Within LAK on r²SCAN geometries, a Ga atom (neighbours O at 1.90, 1.91, 1.97, 2.00 and 2.03 Å; H at 2.02 Å; nearest metal Ga at 2.81 Å; 1.86 Å from the defect) at an O vacancy holding one H (charge 0; as H on metal; the missing O was bonded to 3 Ga; nearest metals Ga at 1.9 Å, Ga at 1.9 Å, Ga at 2.5 Å, Ga at 3.3 Å and Ga at 3.5 Å) in amorphous ternary oxide containing indium and gallium in a mole ratio of 1 to 5 (remark: a learned potential made the glass; this form is never the stable one in HSE06) is found to have a Ns↑ − Ns↓ in the atom's PAW sphere of 0.004 electrons, a l = 1 projected spin population in the atom's PAW augmentation sphere of 0.004 electrons and a d-projected spin population within the atomic PAW sphere of 0.002 electrons.

Within rev-vdW-DF2, the reaction Mo(C6H6)* → Mo(cyclo[CCHCHCHCHCH])* + H* on Si-terminated Mo3Si(110) precovered with 17.7 Si per nm² (supercell area of 1.35 nm²) (remark: this method puts whole depositions too far uphill; the surface itself rearranges; the layer rearranges into a lower form than its reference; the search may have missed a lower arrangement of the layer) is found to have a reaction energy with each species adsorbed separately of 0.09 eV.

an N vacancy with added F near the interface of SiO₂ on the polar faces of GaN (5.9 Å deep in GaN, interface 2, N-face (0001̄) GaN/SiO₂) was studied in HISS (remark: one site in one model; a metastable level in HSE06; the same calculation in HSE06 missed its lab check), where its Fermi level position above the GaN VBM where the stable charge state changes between +2 and +1 equals 3.42 eV and its Fermi level position above the GaN VBM where the stable charge state changes between +1 and 0 equals 2.95 eV.

Within HSE06 on r²SCAN geometries, a Zn atom (bonded to 4 O; to 5 O without the defect; 1.88 Å from the defect) at an O vacancy (charge +2; the missing O was bonded to 2 Ga and 1 Zn; nearest metals Ga at 1.8 Å, Zn at 1.9 Å, Ga at 2.7 Å, Ga at 2.7 Å and Ga at 3.4 Å) in amorphous oxide with a metal composition of In:Ga:Zn = 2:1:1 (remark: such values missed their lab check; a learned potential made the glass; the sign means little, as η is near 1) is found to have a ⁶⁷Zn quadrupole coupling constant (C_Q) of 43.2 MHz.

Within PBEsol, fcc Cu Σ5(210)[001] STGB (Ag on a host site at the boundary) (1 Ag/(0.14 nm² GB), tension ⊥ GB, T = 0 K, fixed lateral cell, 30-site bicrystal, min. width 3.6 Å, GB–GB distance 12 Å, ε vs. clean bicrystal length, tension > 0) is found to have a normal stress at 0% strain of -5.0 GPa, a normal stress at 3% strain of 1.0 GPa, a normal stress at 6% strain of 6.2 GPa, a normal stress at 9% strain of 10.3 GPa, a normal stress at 12% strain of 13.5 GPa and a normal stress at 15% strain of 16.0 GPa.

the reaction Si(CH3)(OC(CH3)(CHC(CH3)(O)))* → acac* + SiCH3* on Pt(111) (acac: acetylacetonate) was studied in r²SCAN+rVV10//rev-vdW-DF2 (remark: not checked against measurements), where its reaction energy with each species adsorbed separately equals 0.60 eV.

the first transition state in the aqueous cleavage of the Si-O bond of Si(NH2)2(OH)-OSiH3 (a cluster model of silicon oxynitride) by H2PO4⁻ (3 further explicit waters, etchant at 1 mol/L, associative path; at this point: Si-O forms and H transfer) was studied in B3LYP-D4/C-PCM, where its r(Si–O_leaving) equals 1.643 Å, its imag. freq. (abs. value) equals 123 cm-1, its interatomic distance r(Si-O) for the developing bond equals 2.414 Å and its forming bond–leaving group bond angle equals 81 °.

Within LDA, AlN (wurtzite), Zn content 8.33% and Zr content 8.33% of cation sites ((0001) film, +2% biaxial strain, one Al₄₀Zn₄Zr₄N₄₈ SQS, lowest-barrier unconstrained switching path found, 48 f.u.) (remark: not checked against measurements) is found to have a barrier height for polarization switching of 72.5 meV per formula unit.

Within r²SCAN with HSE06 band edges, a Fe_Zr center in PbZrO₃ (Pbam) (remark: this method missed its lab check on levels) is found to have a no-phonon line energy for hole trapping by the defect in charge state -2 of 2.79 eV, a reorganization energy for hole capture by the q = -2 defect of 0.90 eV, a ⟨ħω⟩ (h⁺ capture, initial q = -2) of 64 meV, a S (Huang–Rhys, lower bound) for h⁺ capture at q = -2 of 14.1, a classical hole capture barrier (q = -2) of 1.00 eV and a spectral width of the emission at T = 300 K (h⁺ capture, initial q = -2) of 0.61 eV.

an extra W atom in hydrogenated amorphous silicon nitride (SiN:H) with 20% H (charge +1, mean over cells' lowest sites) was studied in r²SCAN (remark: this method missed its lab check; the glass is a bond-switching model), where its nearest-neighbor distance of W equals 1.73 Å.

Within RPBE + harmonic transition-state theory on rescaled r²SCAN geometries and vibrations, bromine diffusing interstitially in TiAl₃ (I4/mmm) (Br replacing Al at rest, the Al atom expelled, D along [001] (slowest direction)) (remark: not checked against measurements; one saddle of the network is mostly a move of host atoms, with an assumed prefactor; most of the impurity would be trapped at vacancies, so a measured diffusivity would be lower) is found to have a log10 of the diffusion coefficient in m²/s at 100 °C of -23.2, a log10 of the diffusion coefficient in m²/s at 400 °C of -16.3, a log10 of the diffusion coefficient in m²/s at 800 °C of -13.1, a diffusion Ea (local Arrhenius slope, 400 °C) of 1.13 eV and a log₁₀[D₀/(m² s⁻¹)] at 400 °C of -7.8.

The Mg_Ga-B_Ga complex in wurtzite GaN (P6₃mc) (charge 0, spin 1/2, about C1 symmetry, nucleus: Ga with 4 N at 1.88 to 1.95 Å, 1.94 Å from the atom with the most spin) was studied in PBEsol on HSE06 geometries, where its ⁶⁹Ga nuclear quadrupole coupling eQV_zz/h equals -17.7 MHz and its site spin magnetisation (Voronoi-cell integration) equals -0.001 electrons.

the gas-phase proton-transfer reaction Rh(CH₃O)F₅ + CH₃OH → Rh(CH₃O)₂F₄ + HF was studied in ωB97M-V//ωB97X-D3(BJ) (remark: this method missed its lab check on transition metals' reaction enthalpies; spin-contaminated; a ground state's spin is unsure), where its molar reaction enthalpy ΔrH at T = 298 K equals -122.6 kJ/mol, its reaction Gibbs free energy (T = 100 °C, p = 1 bar) equals -111.6 kJ/mol, its reaction Gibbs free energy (T = 200 °C, p = 1 bar) equals -109.0 kJ/mol, its reaction Gibbs free energy (T = 300 °C, p = 1 bar) equals -106.6 kJ/mol and its reaction Gibbs free energy (T = 400 °C, p = 1 bar) equals -104.4 kJ/mol.

Within r²SCAN, Ar trapped at a vacancy of Ti in TiAl (P4/mmm) (Ar next to 4 Ti and 8 Al) (remark: run without spin, though r2SCAN would give the crystal moments) is found to have a shortest Ar-Ti interatomic distance of 2.81 Å, a shortest Ar-Al interatomic distance of 2.97 Å and an off-centre distance of argon from the closest ideal titanium site (vacated) of 0.00 Å.

A Bi_Y center in C-type Y₂O₃ (most favourable atomic arrangement for each defect charge) was studied in DD-r²SCAN (remark: not checked against measurements), where its relaxation volume in charge state 0 equals 4.7 Å3, its strain derivative of the formation energy in charge state 0 under tensile biaxial strain in the (001) plane equals -46 meV/%, its dE_f/dε for uniaxial stress ∥ [110] (ε > 0 in tension, q = 0, min. over orientations) equals -21 meV/% and its rate of change of the formation energy with uniaxial-stress tensile strain along [110], q = 0, highest value over orientations equals -17 meV/%.

The Mg_In-Al_In complex in bixbyite In₂O₃ (charge 0, spin 1/2, on the In site with 6 O at a mean 2.18 Å and the In site with 6 O at a mean 2.19 Å, about C1 symmetry, nucleus: Mg with 5 O at 2.01 to 2.28 Å, part of the defect, 2.6 Å from the atom with the most spin) was studied in r²SCAN on HSE06 geometries (remark: a lower, rearranged state exists), where its ²⁵Mg quadrupolar coupling constant CQ equals -8.10 MHz and its site spin magnetisation (Voronoi-cell integration) equals -0.004 electrons.

The ligand transfer F* + HCl → Cl* + HF, which hands Cl to the added Zn atom (originally bonded to 5 F) on ZnF₂(110) plus one ZnF₂ unit (1.65 nm² supercell) was studied in RPBE//r²SCAN+rVV10 (remark: r2SCAN+rVV10 missed its lab check on barriers; a more strongly bound state lies off this path; the product has a lower form), where its maximum energy climb along the path through desorption, from any state to a later one equals 0.16 eV.

Within r²SCAN, a Ga atom (bonded to 4 O; 3.63 Å from the defect) at an O vacancy with one H 3.4 Å away (charge +1; as H on metal; the missing O was bonded to 1 In and 3 Ga; the metals nearest to the vacant site are Ga at 1.8 Å, Ga at 2.0 Å, Ga at 2.2 Å, In at 2.7 Å and Ga at 3.3 Å) in amorphous In-Ga oxide (In:Ga = 1:2) (remark: such values missed their lab check; a learned potential made the glass) is found to have a ⁷¹Ga QCC (C_Q) of -20.7 MHz and an electric-field-gradient (EFG) asymmetry η of 0.49.

Within DD-PBE0 on HSE06 geometries, the Si_Al-Ca_Al complex in alpha-Al₂O₃ (charge +2, spin 1, about C1 symmetry, nucleus: O with 3 Al at 1.86 to 1.93 Å and 1 Ca at 2.14 Å, 2.15 Å from the atom with the most spin) is found to have an isotropic ¹⁷O HFCC of -35.0 MHz, an A_dip(¹⁷O) (A∥ = A_iso + 2A_dip) of -31.9 MHz, a ¹⁷O nuclear quadrupole coupling e²Qq/h of -5.78 MHz and a site spin magnetisation (Voronoi-cell integration) of 0.376 electrons.

Within r²SCAN, an O atom (bonded to 4 In; 3.57 Å from the defect) at an O vacancy (charge +2; the missing O was bonded to 4 In; nearest metals In at 2.2 Å, In at 2.4 Å, In at 2.7 Å, In at 2.8 Å and In at 3.5 Å) in amorphous oxide with a metal composition of In:Ga:Zn = 10:1:1 (remark: not checked against measurements; a learned potential made the glass; without the cell's charged background, about 0.2 eV higher per unit of positive charge; with the core hole its sign may differ) is found to have an initial-state contribution to the O 1s binding energy shift from the average over O atoms in the defect-free film of 0.40 eV and an O 1s binding energy shift without final-state effects, relative to the same atom in the absence of the defect of 0.13 eV.

Within optB86b-vdW on r²SCAN geometries, Bi on N's site in Ta2N (P-31m) (the lowest of the inequivalent sites) (remark: not checked against measurements) is found to have a solution energy of Bi relative to bulk Bi and N₂ of 12.02 eV.

A surface Al atom (bonded to 3 N, and to N of the adsorbate; 0.1 Å above the adsorbate-free surface's top heavy atom; Al-N 1.87 to 1.89 Å, Al-adsorbate N 1.87 Å; one of 2 alike) beside reacted Sn(NMe2)4 (split into C4H12N2Sn (on Al and N), C2H6N (on Al and N) and C2H6N (on Al)) on bare AlN(10-10) (coverage 0.59 per nm²) was studied in r²SCAN ΔSCF on r²SCAN+rVV10 geometries (remark: its lab check passed, but had no case like this; its calibration, in a metal, may not carry over; other products may be lower), where its Al 2p3/2 binding energy (referenced to the vacuum level of the adsorbate-free surface, calibrated to one measured line) equals 77.74 eV.

Within HSE06, a Mn_Hf center in baddeleyite-type HfO₂ (defect charge -2, spin magnetic moment 5 μB) is found to have an on-site force constant of Mn along the softest direction of 7.3 eV/Å², an on-site force constant of Mn along the intermediate principal axis of 9.4 eV/Å² and a Mn self-force constant along the stiffest principal axis of 10.4 eV/Å².

A C_B center in Al₇BN₈ (Cm) (ordered alloy) was studied in DD-RSH-CAM (remark: this method missed its lab check), where its (0/-2) level relative to the valence band maximum equals 4.43 eV and its (0/-2) level's depth below the conduction band minimum equals 1.47 eV.

Within optB88-vdW//rev-vdW-DF2, atomic Cl adsorbed on Si-terminated PtSi(011) (axes b < a < c) precovered with 17.7 Pt per nm² (1.58 nm² cell) (remark: the same calculation in rev-vdW-DF2 missed its lab check on clean surfaces) is found to have an Ead (negative = bound) of -3.05 eV and a change in adsorption energy relative to the clean surface (positive = weaker binding) of 0.74 eV.

Within rev-vdW-DF2, scission of Al(CH₃)I₂* into AlI₂* and CH₃* on Al-terminated ZrAl₃ (110) in the D0₂₃ (ZrAl3-type) structure (remark: this method missed its lab check) is found to have an ETS − EIS, with the adsorbed reactant as initial state of 0.06 eV and a transition-state energy relative to the gas-phase reactant of -1.95 eV.

Within RPBE on rescaled r²SCAN geometries, a Cᵢ center in RuTi (Pm3̄m) (most favorable position, C surrounded by 2 Ru and 4 Ti atoms, supplied by CH₄ decomposition with H₂ evolution) (remark: not checked against measurements) is found to have an E_sol (no ZPE) of 2.72 eV and a solution energy E_sol with r²SCAN ZPE of 2.19 eV.

An In_Si center in IrSi (Pnma) was studied in PBEsol on r²SCAN geometries (remark: not checked against measurements), where its dissolution energy of In with elemental bulk In and Si as reference states equals 2.02 eV.

A Cr_Dy center in bixbyite Dy₂O₃ (Wyckoff 8a site, 6-fold coordinated by O, mean neighbour distance 2.28 Å) was studied in r²SCAN with HSE06 band edges (remark: this method missed its lab check), where its lowest thermodynamically stable charge state equals -1 e.

perovskite-type SrZrO₃ co-doped on the Zr sublattice with 1 Mg and 2 Ta per 8 formula units (lowest-energy config. found, stress = 0, SG P1̄) was studied in r²SCAN+rVV10 (remark: not checked against measurements), where its average Sr–ligand bond length equals 2.696 Å, its shortest Sr–ligand distance equals 2.475 Å, its effective number of nearest neighbors around Sr equals 8.6, its maximum displacement d_max of Sr from its ideal site equals 0.26 Å, its average Mg–ligand bond length equals 2.093 Å and its shortest Mg–ligand distance equals 2.036 Å.

Within transition-state theory on rev-vdW-DF2//r²SCAN+rVV10, the reaction GeH3Cl(g) → GeH3* + Cl* (dissociative adsorption) at the two atoms of one dimer (bare Ge and bare Ge) on otherwise hydrogen-terminated Ge(001) 2x1 surface (2.56 nm² supercell) (remark: r2SCAN+rVV10 missed its lab check on barriers) is found to have a common logarithm of the barrier-crossing frequency per free site, in s⁻¹, from the gas at 1 Torr and 300 °C of 1.7, a common logarithm of the barrier-crossing frequency per free site, in s⁻¹, from the gas at 1 Torr and 400 °C of 1.7, a common logarithm of the barrier-crossing frequency per free site, in s⁻¹, from the gas at 1 Torr and 500 °C of 1.8, a log k (base 10, s⁻¹) referenced to the adsorbed state, T = 300 °C of 8.1, a log k (base 10, s⁻¹) referenced to the adsorbed state, T = 400 °C of 8.8 and a log k (base 10, s⁻¹) referenced to the adsorbed state, T = 500 °C of 9.2.

Within TASK, an N vacancy with added O near the interface of Si₃N₄ on the polar faces of GaN (a-Si₃N₄/GaN(0001̄) N-face, interface 2, 1.4 Å into the a-Si₃N₄) (remark: one site in one model; a metastable level in HSE06; the same calculation in HSE06 missed its lab check) is found to have a Fermi level position above the GaN VBM where the stable charge state changes between 0 and -1 of 0.91 eV.